{"compound": "BaSb2O6 (barium metaantimonate)", "space_group": "P-31m", "method": "r2SCAN", "self-trapped hole level depth [eV]": 2.65, "stabilisation energy of the self-trapped hole relative to the delocalised hole [eV]": 0.985}
{"compound": "La2(HPO3)3", "space_group": "Pnma", "method": "r2SCAN", "self-trapped hole level depth [eV]": 2.84, "stabilisation energy of the self-trapped hole relative to the delocalised hole [eV]": 1.151}
{"compound": "beta-calcium orthosilicate", "method": "r2SCAN", "self-trapped hole level depth [eV]": 2.79, "stabilisation energy of the self-trapped hole relative to the delocalised hole [eV]": 1.174}
{"compound": "Cs2Mo3O10", "space_group": "C2/c", "method": "r2SCAN", "self-trapped hole level depth [eV]": 2.21, "stabilisation energy of the self-trapped hole relative to the delocalised hole [eV]": 0.81, "O-centered hole polaron level depth [eV]": 2.21}
{"compound": "RbVO3 (rubidium metavanadate)", "space_group": "Pbcm", "method": "r2SCAN", "self-trapped hole level depth [eV]": 1.64, "stabilisation energy of the self-trapped hole relative to the delocalised hole [eV]": 0.67, "O-centered hole polaron level depth [eV]": 1.64}
{"compound": "Ba2Nb2O7", "space_group": "Cmc21", "method": "r2SCAN", "self-trapped hole level depth [eV]": 2.09, "stabilisation energy of the self-trapped hole relative to the delocalised hole [eV]": 0.54}
{"compound": "PrTaO4 (praseodymium orthotantalate)", "space_group": "P21/c", "method": "r2SCAN", "self-trapped hole level depth [eV]": 1.91, "stabilisation energy of the self-trapped hole relative to the delocalised hole [eV]": 0.67}
{"compound": "LHO pyrochlore", "method": "r2SCAN", "self-trapped hole level depth [eV]": 1.75, "stabilisation energy of the self-trapped hole relative to the delocalised hole [eV]": 0.573}
{"compound": "BaGa4O7", "space_group": "C2/c", "method": "r2SCAN", "self-trapped hole level depth [eV]": 2.12, "stabilisation energy of the self-trapped hole relative to the delocalised hole [eV]": 0.80}
{"compound": "BaGa2SiS6", "space_group": "P1", "method": "r2SCAN", "self-trapped hole level depth [eV]": 1.15, "stabilisation energy of the self-trapped hole relative to the delocalised hole [eV]": 0.43}
{"compound": "Zr3GeO8", "space_group": "I-42m", "method": "r2SCAN", "self-trapped hole level depth [eV]": 1.36, "stabilisation energy of the self-trapped hole relative to the delocalised hole [eV]": 0.425}
{"compound": "Na2GeO3 (sodium metagermanate)", "space_group": "Cmc21", "method": "r2SCAN", "self-trapped hole level depth [eV]": 1.98, "stabilisation energy of the self-trapped hole relative to the delocalised hole [eV]": 0.81}
{"compound": "MgAsS3", "space_group": "C2/m", "method": "r2SCAN+rVV10", "self-trapped hole level depth [eV]": 0.52, "stabilisation energy of the self-trapped hole relative to the delocalised hole [eV]": 0.16}
{"compound": "Ba2LaBiO6", "space_group": "C2/m", "method": "r2SCAN", "self-trapped hole level depth [eV]": 1.76, "stabilisation energy of the self-trapped hole relative to the delocalised hole [eV]": 0.557}
{"compound": "Sr(NO3)2 (strontium dinitrate)", "space_group": "Pa-3", "method": "r2SCAN", "self-trapped hole level depth [eV]": 1.95, "stabilisation energy of the self-trapped hole relative to the delocalised hole [eV]": 0.99}
{"compound": "Y3BiS6", "space_group": "P21/m", "method": "r2SCAN+rVV10", "self-trapped hole level depth [eV]": 1.18, "stabilisation energy of the self-trapped hole relative to the delocalised hole [eV]": 0.30}
{"compound": "hexagonal barium aluminum oxide", "space_group": "P63", "method": "r2SCAN", "self-trapped hole level depth [eV]": 2.19, "stabilisation energy of the self-trapped hole relative to the delocalised hole [eV]": 0.841}
{"compound": "Ga2Sn2O7", "space_group": "C2/c", "method": "r2SCAN", "self-trapped hole level depth [eV]": 1.94, "stabilisation energy of the self-trapped hole relative to the delocalised hole [eV]": 0.753}
{"compound": "SrHf7O15", "space_group": "P-1", "method": "r2SCAN", "self-trapped hole level depth [eV]": 2.64, "stabilisation energy of the self-trapped hole relative to the delocalised hole [eV]": 0.97, "O-centered hole polaron level depth [eV]": 2.64}
{"compound": "Ba2Bi2O5", "space_group": "P21/c", "method": "r2SCAN", "self-trapped hole level depth [eV]": 1.05, "stabilisation energy of the self-trapped hole relative to the delocalised hole [eV]": 0.38, "O-centered hole polaron level depth [eV]": 1.05}
{"compound": "CaO2", "space_group": "Pa-3", "method": "r2SCAN", "self-trapped hole level depth [eV]": 2.71, "stabilisation energy of the self-trapped hole relative to the delocalised hole [eV]": 1.174}
{"compound": "Sr3Ga4O9", "space_group": "P-1", "method": "r2SCAN", "self-trapped hole level depth [eV]": 2.33, "stabilisation energy of the self-trapped hole relative to the delocalised hole [eV]": 1.07}
{"compound": "Sr3Al3N5", "space_group": "P-1", "method": "r2SCAN", "self-trapped hole level depth [eV]": 0.68, "stabilisation energy of the self-trapped hole relative to the delocalised hole [eV]": 0.25}
{"compound": "Li2W2O7", "space_group": "P-1", "method": "r2SCAN+rVV10", "self-trapped hole level depth [eV]": 2.25, "stabilisation energy of the self-trapped hole relative to the delocalised hole [eV]": 0.87, "O-centered hole polaron level depth [eV]": 2.25}
{"compound": "lakargiite (calcium zirconium trioxide)", "method": "r2SCAN", "self-trapped hole level depth [eV]": 1.87, "stabilisation energy of the self-trapped hole relative to the delocalised hole [eV]": 0.69, "O-centered hole polaron level depth [eV]": 1.87}
{"compound": "Ag2GeO3 (silver metagermanate)", "space_group": "P212121", "method": "r2SCAN", "self-trapped hole level depth [eV]": 0.46, "stabilisation energy of the self-trapped hole relative to the delocalised hole [eV]": 0.04, "O-centered hole polaron level depth [eV]": 0.00}
{"compound": "Zn2SiS4", "space_group": "I-42m", "method": "r2SCAN", "self-trapped hole level depth [eV]": 0.78, "stabilisation energy of the self-trapped hole relative to the delocalised hole [eV]": 0.09}
{"compound": "Tl4Si5O12", "space_group": "C2/c", "method": "r2SCAN", "self-trapped hole level depth [eV]": 1.70, "stabilisation energy of the self-trapped hole relative to the delocalised hole [eV]": 0.673}
{"compound": "ordered MgSe0.5S0.5", "space_group": "P-4m2", "method": "r2SCAN", "self-trapped hole level depth [eV]": 0.81, "stabilisation energy of the self-trapped hole relative to the delocalised hole [eV]": 0.29}
{"compound": "monoclinic Y2MoO6", "method": "r2SCAN", "self-trapped hole level depth [eV]": 1.62, "stabilisation energy of the self-trapped hole relative to the delocalised hole [eV]": 0.549}
{"compound": "K2In2B2P4O16(OH)2", "space_group": "P-1", "method": "r2SCAN", "self-trapped hole level depth [eV]": 2.30, "stabilisation energy of the self-trapped hole relative to the delocalised hole [eV]": 0.949}
{"compound": "Al2SeS2", "space_group": "I41md", "method": "r2SCAN", "self-trapped hole level depth [eV]": 0.69, "stabilisation energy of the self-trapped hole relative to the delocalised hole [eV]": 0.26}